Computed values

WC predicts that InGaNAs [Pm, monoclinic] has a calculated band gap of 0.00 eV.

DFT-PBEsol gives BaHfN<sub>2</sub> [I-42d, tetragonal] a lowest optical phonon at the zone centre (negative if imaginary) of 91.29 cm⁻¹, a mean electronic relative permittivity of 6.571, a long-wavelength refractive index (mean over directions) of 2.563 and a birefringence (extraordinary less ordinary index) of -0.122.

DFT-r2SCAN predicts that Sb<sub>3</sub>Se<sub>2</sub> [R-3m, rhombohedral] has a formation energy of -0.11 eV/atom.

DFT-HSE06 predicts that MoWO6 [P-1] has a bulk modulus of 46 GPa.

B3LYP gives In<sub>2</sub>C<sub>3</sub>N<sub>6</sub> [C2/m, monoclinic] (-3% uniaxial strain along [100]) a calculated band gap of 3.08 eV.

DFT-HSE06 gives In2SeS [P2/m] a calculated smallest direct gap of 2.313 eV.

DFT-HSE06 gives TaMo<sub>2</sub>W<sub>3</sub> [P4/mmm, tetragonal] a density of states within about 0.2 eV of the Fermi level of 0.333 states/eV per atom, a shear modulus (Hill average) of 131.1 GPa, a Young's modulus (Hill average) of 342.7 GPa, an elastic constant C11 of 510.6 GPa, an elastic constant C12 of 181.9 GPa and an elastic constant C13 of 195.3 GPa.

DFT-r2SCAN gives KNa<sub>2</sub>MgH<sub>5</sub> [Immm, orthorhombic] a mean electron effective mass of 0.54 m_e.

DFT-r2SCAN predicts that BaGa<sub>2</sub>O<sub>4</sub> (barium gallate) [P2<sub>1</sub>, monoclinic] has a formation energy of -2.45 eV/atom.

DFT-r2SCAN predicts that Heusler NbCo<sub>2</sub>Al has a lowest optical phonon at the zone centre (negative if imaginary) of 223.9 cm⁻¹.

HISS gives PtCs2Cl2Br2 [Pmm2, no. 25] (-3% biaxial strain in (001), no Poisson relaxation) (remark: without LO-TO splitting) a highest zone-center phonon frequency of 318 cm-1.

GLLB-SC gives Ba2PdSe [R-3m] a calculated band gap of 2.25 eV.

QSGW predicts that AlSiP [P3m1, trigonal] (-3% biaxial strain in the (0001) plane) has a calculated smallest direct gap of 3.028 eV.

optB88-vdW gives TiCo<sub>4</sub>Al<sub>3</sub> [I4/mmm, tetragonal] a density of states within about 0.2 eV of the Fermi level of 0.630 states/eV per atom, a spin polarisation near the Fermi level of 46.59 % and a largest spin moment on one atom of 0.279 μB.

r2SCAN+D3(BJ)-ATM predicts that Ti<sub>4</sub>NbWAl<sub>6</sub> [C2/m, monoclinic] has a formation energy of -0.38 eV/atom.

PBE0-1/3 predicts that Ba<sub>2</sub>AlVO<sub>6</sub> [Fm-3m, cubic] has a calculated band gap of 4.11 eV.

r2SCAN+rVV10 predicts that SnBr<sub>2</sub> (tin dibromide) [C2/m, monoclinic] (-1.5% uniaxial strain along [100]) has a volume of 31.1 Å³/atom.

DFT-r2SCAN gives TaZr2TiN2 [Amm2] a density of states within about 0.2 eV of the Fermi level of 0.427 states/eV per atom, a Drude plasma energy (mean over directions) of 3.627 eV and a resistivity times mean free path, ρλ (mean over directions) of 16.51 10⁻¹⁶ Ω m².

DFT-PBEsol predicts that Al<sub>2</sub>CS [P-4m2, tetragonal] (at 1.5 GPa) has a calculated band gap of 0.30 eV.

rVV10 predicts that TeSe<sub>2</sub> [C2, monoclinic] (-2% uniaxial strain along [010]) (remark: doubtful: it relaxed to a cell whose proportions differ from the given one's by over 8%) has a volume of 29.1 Å³/atom.

mBJ gives ZnTl<sub>2</sub>Cl<sub>2</sub> [I4/mmm, tetragonal] a calculated smallest direct gap of 2.455 eV.

SOGGA gives CaMgScIn [F-43m, cubic] a calculated band gap of 0.00 eV.

Stillinger-Weber (force field) predicts that ZnCdS2 [P-4m2] has a volume of 22.2 Å³/atom.

PET-OMat-S (machine-learned potential) gives LaZn<sub>4</sub>Si<sub>3</sub> [P4/mmm, tetragonal] a bulk modulus of 78 GPa.

LAK predicts that layered perovskite dipotassium tetrafluorozincate has a calculated smallest direct gap of 6.370 eV.

DFT-r2SCAN gives 2H-carborundum [P6<sub>3</sub>mc, hexagonal] (+4.5% shear strain between [1-100] and [0001]) an energy relative to the unstrained cell of 10.80 meV/atom and a shear stress of 7.433 GPa.

HSEsol gives Ta2MnVPt4 [Cmmm] a density of states within about 0.4 eV of the Fermi level of 0.446 states/eV per atom, a spin polarisation near the Fermi level of -41.35 %, a highest zone-centre vibration of the computed cell of 271.3 cm⁻¹ and a largest spin moment on one atom of 3.892 μB.

DFT-HSE06 gives CaNiPN [P4/nmm, tetragonal] a bulk modulus of 129 GPa.

DFT-r2SCAN gives In2Ga2PSbAs2 [Pm] a calculated band gap of 0.22 eV.

DFT-PBEsol predicts that Lu<sub>2</sub>N [I4<sub>1</sub>/amd, tetragonal] has a bulk modulus of 105 GPa.

DFT-PBEsol predicts that CaZnSi [Imma, orthorhombic] has a volume of 18.1 Å³/atom.

DFT-HSE06 predicts that BaLaF<sub>5</sub> [C2/c, monoclinic] has a formation energy of -4.21 eV/atom.